DFT results

Q: What does r²SCAN give for a Zn atom (bonded to 3 O and 1 H; to 4 O without the defect; 1.77 Å from the defect) at an O vacancy holding one H (charge +1; as H on metal; the missing O was bonded to 1 In and 3 Zn; nearest metals Zn at 1.7 Å, Zn at 1.9 Å, In at 2.2 Å, Zn at 2.5 Å and Ga at 3.6 Å) in amorphous In-Ga-Zn oxide (In:Ga:Zn = 1:1:4) (remark: not checked against measurements; a learned potential made the glass; without the cell's charged background, about 0.2 eV higher per unit of positive charge; with the core hole its sign may differ)?
A: The initial-state Zn 1s binding energy relative to the average for zinc in the defect-free film is 0.60 eV and the initial-state Zn 1s core-level binding energy shift relative to the same atom in the defect-free structure is 0.81 eV.

Task: estimate the r²SCAN result for a Zn atom (bonded to 5 O; 2.59 Å from the defect) at interstitial H (charge -1; as a hydroxyl; nearest metals Zn at 2.3 Å, Zn at 2.6 Å, Zn at 2.6 Å, In at 2.7 Å and Zn at 2.9 Å) in a-InGaZnO₄ obtained at a quenching rate of 3 K ps⁻¹ (remark: not checked against measurements; a learned potential made the glass; metals trap two of the electrons, and in HSE06 such forms are almost never as stable as charge +1; includes a lasting rearrangement of the glass; without the cell's charged background, about 0.2 eV higher per unit of positive charge; with the core hole its sign may differ).
Answer: initial-state Zn 1s binding energy relative to the average for zinc in the defect-free film 0.09 eV and initial-state Zn 1s core-level binding energy shift relative to the same atom in the defect-free structure 0.32 eV

Q: What does r²SCAN give for a Zn atom (bonded to 4 O; 3.65 Å from the defect) at interstitial H (charge +1; as a hydroxyl; nearest metals Zn at 2.5 Å, Zn at 2.5 Å, Zn at 2.5 Å, Zn at 2.6 Å and Zn at 2.7 Å) in amorphous ternary oxide containing indium and zinc in a mole ratio of 1 to 3 (remark: not checked against measurements; a learned potential made the glass; without the cell's charged background, about 0.2 eV higher per unit of positive charge; with the core hole its sign may differ)?
A: The initial-state Zn 1s binding energy relative to the average for zinc in the defect-free film is -0.09 eV and the initial-state Zn 1s core-level binding energy shift relative to the same atom in the defect-free structure is 0.05 eV.

Task: estimate the r²SCAN result for a Zn atom (bonded to 4 O; 3.68 Å from the defect) at an O vacancy (charge 0; the missing O was bonded to 1 In and 4 Zn; nearest metals Zn at 1.7 Å, Zn at 1.7 Å, In at 2.3 Å, Zn at 2.3 Å and Zn at 2.4 Å) in amorphous ternary oxide containing indium and zinc in a mole ratio of 1 to 5 (remark: not checked against measurements; a learned potential made the glass; it may ionize in a larger cell; with the core hole its sign may differ).
Answer: initial-state Zn 1s binding energy relative to the average for zinc in the defect-free film -0.19 eV and initial-state Zn 1s core-level binding energy shift relative to the same atom in the defect-free structure 0.10 eV